{"compound": "wurtzite-structure Zn0.67Mg0.33O with 4.17% cation-site occupancy by yttrium and 2.08% charge-compensating metal-site vacancies", "system": "zero pressure, one Zn29Mg16Y2O48 SQS", "method": "r2SCAN+rVV10", "remark": "not checked against measurements", "piezoelectrically stiffened longitudinal sound velocity along the c axis [km/s]": 6.46}
{"compound": "the gas-phase oxidative addition RhCl(CO)2 + CH3OH → RhH(CH3O)Cl(CO)2", "method": "ωB97M-V//ωB97X-D3(BJ)", "remark": "this method missed its lab check on activation energies", "activation enthalpy ΔH‡ at 298 K for the singlet pathway from isolated reactants [kJ/mol]": 74.8}
{"compound": "gas-phase DI channel e⁻ + SiOF2 → 2e⁻ + SiOF⁺ + F", "method": "CCSD(T)//ωB97X-D3(BJ)", "remark": "not checked against measurements", "0 K thermochemical limit for the reaction [eV]": 16.24}
{"compound": "a-HfO2 slab with 6.7 surface OH per nm²", "system": "reaction [CH3O3S]* + Hf(NMe2)4 → NMe2* + [CH3O3S]Hf(NMe2)3* (Hf(NMe2)4 = tetrakis(dimethylamido)hafnium) at a full inhibitor layer of methanesulfonic acid (bound by MeSO3H + OH* → CH3SO3* + H2O; 4.2 per nm²), less one molecule per cell,, A = 1.19 nm² per cell", "method": "optB88-vdW//r2SCAN+rVV10", "remark": "not checked against measurements; in the adsorbed product the ligand only bridges to the surface; one patch of a glass that a learned potential made; the reference layer relaxed to a lower form", "reaction energy to the adsorbed products, relative to the separated reactants [eV]": -0.78}
{"compound": "one Zr atom on suspended graphene bearing a triple-vacancy defect", "method": "r2SCAN+rVV10", "remark": "not checked against measurements; leaving the opening costs more", "through-plane migration barrier across the sheet from the landing site [eV]": 0.03}
{"compound": "single Hf_Si defect 2.7 Å beneath the Si-terminated IrSi(011) surface", "system": "lattice constants ordered b < a < c", "method": "rev-vdW-DF2", "remark": "this method missed its lab check on pure metals; a whole plane shifted sideways, so it may depend on the slab's size", "energy to replace one silicon atom with hafnium using the elemental solids as reservoirs [eV]": -0.24}
{"compound": "diffusion of the Cu self-interstitial along the coincidence interface of Al-terminated θ-CuAl2(001) with two sheets of graphene", "system": "3:20 coincidence cell, 15° rotation, graphene strained 3.5% and -0.4%", "method": "rev-vdW-DF2", "remark": "the same calculation in r2SCAN missed its lab check; an idealized interface", "segregation energy of the defect from the CuAl2 lattice interior (negative = trapped at the boundary) [eV]": -0.46}
{"compound": "bare W(110)", "system": "reaction MoCl5 → MoCl5* (between the inhibitors) at a full inhibitor layer of C6H6 (bound by C6H6 → C6H5* + ½ H2; 2.7 per nm²), 1.48 nm² cell, gas at 10 Pa", "method": "transition-state theory on optB88-vdW//r2SCAN+rVV10", "remark": "not checked against measurements; each molecule is taken to wait as the bound ion; from a constrained structure, not a true saddle; the adsorbed precursor is ionized, so this holds only at about one per cell; the inhibitors move aside, over an unknown barrier; the product can fall back, so it assumes a further step that takes 1 s; the top may be a constrained point on the way into the layer; with estimated vibrations", "base-10 logarithm of the per-site net rate in s⁻¹ at 250 °C, assuming no competing reactions": -4.5, "base-10 logarithm of the per-site net rate in s⁻¹ at 400 °C, assuming no competing reactions": -2.0, "base-10 logarithm of the per-site net rate in s⁻¹ at 550 °C, assuming no competing reactions": -3.7}
{"compound": "H12Si108 model of a-Si:H with 10% H", "system": "reaction Si-H + H2 → Si-H + H2 of one molecule with one Si-H bond, at a 1.5 Å bond chosen as representative, where the Si under attack has one H neighbor at 1.50 Å and three Si at 2.38, 2.39 and 2.41 Å, and the leaving H is bound to 1 Si", "method": "r2SCAN+rVV10", "remark": "this method missed its lab check on reaction energies; a learned potential made the glass; some cells of the glass have a lower form; an exchange, so it measures only a rearrangement of the glass", "reaction energy E_rxn (w.r.t. the isolated molecule and bare glass, by-product outgassed, negative if downhill) [eV]": 0.00}
{"compound": "alpha-quartz silicon dioxide", "space_group": "#154", "system": "O-Hf pair (O_i–Hf_Si), charge -2, atom: Si with 5 O at 1.68 to 1.75 Å, 1.4 Å from the defect", "method": "HSE06 ΔSCF on r2SCAN geometries", "remark": "such values missed their lab check; the frozen core may make Si's shifts 10 to 20% too large", "ΔBE(Si 2p) vs. defect-free bulk [eV]": -2.52}
{"compound": "the aqueous cleavage of the Si-Cl bond of Si(OSiH3)2(OH)-Cl (a cluster model of SiO2 with leftover Cl) by F⁻", "system": "3 further explicit waters, etchant at 1 mol/L, associative path", "method": "ωB97M-V/C-PCM//B3LYP-D4", "remark": "this method missed its lab check", "relative Gibbs energy of the pre-reactive complex (25 °C, separated reactants as zero) [kJ/mol]": 18.3, "ΔG_TS1 relative to the sum of the isolated reactants (Si–F bond making, T = 25 °C) [kJ/mol]": 19.3, "G_rel of the intermediate (adduct, 25 °C, separated reactants as reference) [kJ/mol]": -21.1, "G_rel(TS2) at 25 °C (Si–Cl bond rupture, isolated reactants = 0) [kJ/mol]": -17.6, "Gibbs free energy change from the separated reactants to the product complex at 25 °C [kJ/mol]": -66.3}
{"compound": "amorphous In-Ga oxide (In:Ga = 3:1)", "system": "O atom (bonded to 4 In; 3.41 Å from the defect) at interstitial H (charge -1; as H on metal; nearest metals In at 1.9 Å, In at 2.0 Å, Ga at 3.0 Å, In at 3.1 Å and In at 3.4 Å)", "method": "r2SCAN", "remark": "not checked against measurements; a learned potential made the glass; usually not the lowest form at this charge; includes a lasting rearrangement of the glass; without the cell's charged background, about 0.2 eV higher per unit of positive charge; with the core hole its sign may differ", "ΔEB(O 1s, initial state) with respect to the pristine-film O average [eV]": 0.10, "O 1s binding energy shift without final-state effects, relative to the same atom in the absence of the defect [eV]": 0.26}